- tetragonal AlPt$_2$Ti$_2$Sb (P$\bar{4}$m2): r2SCAN bulk modulus 153 GPa
- monoclinic AlCaSiN$_3$ (Cc): r2SCAN bulk modulus 182 GPa
- trigonal Ir$_2$PbO$_6$ (P$\bar{3}$1m): r2SCAN bulk modulus 95 GPa
- monoclinic NbLiNa$_2$O$_4$ (P2/c): r2SCAN bulk modulus 88 GPa
- orthorhombic AlMg$_{14}$CuO$_{16}$ (Pmmm): r2SCAN bulk modulus 168 GPa
- orthorhombic Y$_3$BO$_6$ (Cmc2$_1$): r2SCAN bulk modulus 148 GPa
- tetragonal Zr$_4$Mg$_3$N$_7$ (I4/mmm): r2SCAN bulk modulus 220 GPa
- orthorhombic CaCdAsO$_5$H (P2$_1$2$_1$2$_1$): r2SCAN bulk modulus 75 GPa
- Ni3Zn2B (P4132): r2SCAN bulk modulus 196 GPa
- hexagonal Ga$_2$Cu$_2$Ca$_5$As$_4$S$_2$ (P6$_3$mc): r2SCAN+rVV10 bulk modulus 67 GPa
- tetragonal W$_7$Sc$_2$ (I4/mmm): r2SCAN+rVV10 bulk modulus 172 GPa
- hexagonal VRbF$_4$ (P$\bar{6}$2m): r2SCAN+U bulk modulus 36 GPa
- tetragonal V$_2$NbTiO$_9$F (P4/n): r2SCAN+U+rVV10 bulk modulus 55 GPa
- orthorhombic GaBAs$_2$ (Pna2$_1$): r2SCAN bulk modulus 100 GPa
- trigonal PbCsSi$_2$O$_4$Cl (P$\bar{3}$m1): r2SCAN bulk modulus 29 GPa
- AlMo3Si2ON8H3 (Cm): r2SCAN+D4 bulk modulus 138 GPa
- cubic GaRuCoTi (F$\bar{4}$3m): r2SCAN bulk modulus 222 GPa
- Rh: r2SCAN bulk modulus 282 GPa [lab value: bulk modulus = 282 GPa (fcc)]
- cubic GdNaCs$_2$H$_6$ (Fm$\bar{3}$m): r2SCAN+rVV10 bulk modulus 19 GPa
- orthorhombic CoZr$_3$Si$_3$ (Pnma): r2SCAN bulk modulus 160 GPa
- orthorhombic VCrO$_3$ (Ibca): r2SCAN+U bulk modulus 216 GPa
- orthorhombic TiHfNiO$_5$ (Pnma): r2SCAN+U bulk modulus 174 GPa
- monoclinic Zr$_5$ScN$_4$ (C2/m): r2SCAN bulk modulus 179 GPa
- tetragonal Zn$_3$P$_2$: r2SCAN bulk modulus 74 GPa
- triclinic Hf$_6$BaN$_9$ (P$\bar{1}$): r2SCAN bulk modulus 113 GPa
- TaWN2 (C2/m): r2SCAN bulk modulus 332 GPa
- orthorhombic TiZn$_4$Mg$_{11}$S$_{16}$ (Fmm2): r2SCAN bulk modulus 82 GPa
- rhombohedral ordered HfTe$_{0.5}$S$_{1.5}$ (R$\bar{3}$m): r2SCAN+rVV10 bulk modulus 48 GPa
- La2SnO2 (I4/mmm): r2SCAN bulk modulus 57 GPa
- ZnS2 (Pa-3): r2SCAN bulk modulus 81 GPa
- rhombohedral W$_2$Ti$_2$KN$_5$ (R$\bar{3}$m): r2SCAN bulk modulus 241 GPa
- Al3MoO6 (P21/m): r2SCAN+U bulk modulus 189 GPa